Simulation summary

According to r²SCAN, BiF3-type PrH3 (remark: 4f moments left out) has a net spin moment of 0.00 μB per atom.
According to r²SCAN, LuFeAl2 (Cmcm, no. 63) (element: Fe) has a range of ⁵⁷Fe Mössbauer isomer shifts across sites of 0.00 mm/s and a ΔEQ(⁵⁷Fe) of 0.47 mm/s.